Simulation summary

Formula	Space group	Functional	Mean bond length at the Pt site for 8-fold coordination [angstrom]
Al₄Pt₃	C2/m	DFT (PBE)	2.643